NiAsP in Cc / r2SCAN meta-GGA / mass per unit volume 5.63 g/cc / E$_{hull}$ (compound itself excluded from the hull) 80 meV per atom / cohesive energy (E$_{coh}$) 3.91 eV atom⁻¹
Ni15VSi8O32 in Cm / r2SCAN+U / mass per unit volume 4.85 g/cc / E$_{hull}$ (compound itself excluded from the hull) 12 meV per atom
Ni$_2$Cu$_4$Sn$_5$ intermetallic in C2/c / DFT-LDA / mass per unit volume 8.96 g/cc / E$_{hull}$ (compound itself excluded from the hull) 10 meV per atom / DOS at E$_F$ 0.33 per eV per atom
Na$_2$SrTeI$_2$ in P4/nmm / r2SCAN+rVV10 / mass per unit volume 4.11 g/cc / E$_{hull}$ (compound itself excluded from the hull) 12 meV per atom / cohesive energy (E$_{coh}$) 3.24 eV atom⁻¹
Sr$_3$PtHf$_2$O$_9$ (strontium platinum hafnium oxide) in P2$_1$/c / r2SCAN meta-GGA / mass per unit volume 8.05 g/cc / E$_{hull}$ (compound itself excluded from the hull) -2 meV per atom / cohesive energy (E$_{coh}$) 6.31 eV atom⁻¹
TaRuTe2 in P2/c / r2SCAN meta-GGA / mass per unit volume 8.75 g/cc / E$_{hull}$ (compound itself excluded from the hull) 137 meV per atom / cohesive energy (E$_{coh}$) 4.98 eV atom⁻¹ / DOS at E$_F$ 0.38 per eV per atom
lithium titanyl arsenate in Pnma / r2SCAN meta-GGA / mass per unit volume 3.78 g/cc / E$_{hull}$ (compound itself excluded from the hull) -15 meV per atom / cohesive energy (E$_{coh}$) 5.26 eV atom⁻¹
NaLa(O$_2$)$_2$ in P$\bar{1}$ / r2SCAN meta-GGA / mass per unit volume 4.80 g/cc / E$_{hull}$ (compound itself excluded from the hull) 46 meV per atom / cohesive energy (E$_{coh}$) 4.68 eV atom⁻¹
Ti$_{35}$N$_{36}$ (titanium nitride) in P$\bar{3}$1m / r2SCAN meta-GGA / mass per unit volume 5.33 g/cc / E$_{hull}$ (compound itself excluded from the hull) 6 meV per atom / cohesive energy (E$_{coh}$) 6.66 eV atom⁻¹ / DOS at E$_F$ 0.38 per eV per atom
LaGa$_5$Sn intermetallic in P4/nmm / r2SCAN meta-GGA / mass per unit volume 6.55 g/cc / cohesive energy (E$_{coh}$) 3.41 eV atom⁻¹ / DOS at E$_F$ 0.269 per eV per atom
Ca$_2$Y$_3$Ni$_{10}$Al$_2$ intermetallic in Imm2 / r2SCAN meta-GGA / mass per unit volume 5.96 g/cc / E$_{hull}$ (compound itself excluded from the hull) 89 meV per atom / cohesive energy (E$_{coh}$) 4.45 eV atom⁻¹ / DOS at E$_F$ 0.38 per eV per atom
BaGd$_7$Sc$_7$HfO$_{16}$ in Cm / r2SCAN meta-GGA / mass per unit volume 5.77 g/cc / E$_{hull}$ (compound itself excluded from the hull) 166 meV per atom / cohesive energy (E$_{coh}$) 6.45 eV atom⁻¹
CsAgPt$_3$Se$_4$ (cesium silver platinum selenide) in P6/mmm / r2SCAN+rVV10 / mass per unit volume 8.06 g/cc / E$_{hull}$ (compound itself excluded from the hull) 137 meV per atom / cohesive energy (E$_{coh}$) 4.13 eV atom⁻¹
AuHg$_2$ intermetallic in P6$_3$/mmc / r2SCAN+rVV10 / mass per unit volume 15.78 g/cc / cohesive energy (E$_{coh}$) 1.68 eV atom⁻¹ / DOS at E$_F$ 0.29 per eV per atom
CaGe (calcium germanide) in I4$_1$/amd / r2SCAN meta-GGA / mass per unit volume 3.78 g/cc / E$_{hull}$ (compound itself excluded from the hull) 41 meV per atom / cohesive energy (E$_{coh}$) 3.70 eV atom⁻¹ / DOS at E$_F$ 0.43 per eV per atom
Pa$_4$N$_5$Te$_3$ in Cmcm / r2SCAN meta-GGA / mass per unit volume 9.43 g/cc / E$_{hull}$ (compound itself excluded from the hull) 18 meV per atom / cohesive energy (E$_{coh}$) 6.41 eV atom⁻¹ / DOS at E$_F$ 0.29 per eV per atom
pyrochlore Mn$_2$Sc$_2$O$_7$ / r2SCAN meta-GGA / mass per unit volume 4.72 g/cc / E$_{hull}$ (compound itself excluded from the hull) -25 meV per atom / cohesive energy (E$_{coh}$) 6.00 eV atom⁻¹
YHfZrO$_5$Cl in P2$_1$/c / r2SCAN+rVV10 / mass per unit volume 6.49 g/cc / E$_{hull}$ (compound itself excluded from the hull) 29 meV per atom / cohesive energy (E$_{coh}$) 7.31 eV atom⁻¹
Pb$_2$ZnSeF$_4$ in Pmn2$_1$ / r2SCAN meta-GGA / mass per unit volume 6.99 g/cc / E$_{hull}$ (compound itself excluded from the hull) 26 meV per atom / cohesive energy (E$_{coh}$) 3.75 eV atom⁻¹
BaV$_2$O$_5$(SeO$_3$) in Pnma / r2SCAN meta-GGA / mass per unit volume 4.36 g/cc / E$_{hull}$ (compound itself excluded from the hull) -7 meV per atom / cohesive energy (E$_{coh}$) 5.38 eV atom⁻¹
ZnIn$_2$GeN$_4$ in Pc / r2SCAN meta-GGA / mass per unit volume 6.59 g/cc / E$_{hull}$ (compound itself excluded from the hull) 16 meV per atom / cohesive energy (E$_{coh}$) 3.85 eV atom⁻¹
zinc diphosphide in P4$_1$2$_1$2 / r2SCAN meta-GGA / mass per unit volume 3.59 g/cc / E$_{hull}$ (compound itself excluded from the hull) -122 meV per atom / cohesive energy (E$_{coh}$) 3.08 eV atom⁻¹; vs lab value: density 3.51 g/cm³ (tetragonal)
Bi$_6$O$_8$Te in R$\bar{3}$ / r2SCAN meta-GGA / mass per unit volume 7.75 g/cc / E$_{hull}$ (compound itself excluded from the hull) 30 meV per atom / cohesive energy (E$_{coh}$) 3.72 eV atom⁻¹
HfTe (hafnium telluride) in P$\bar{6}$m2 / r2SCAN meta-GGA / mass per unit volume 10.84 g/cc / E$_{hull}$ (compound itself excluded from the hull) 42 meV per atom / cohesive energy (E$_{coh}$) 5.08 eV atom⁻¹ / DOS at E$_F$ 0.09 per eV per atom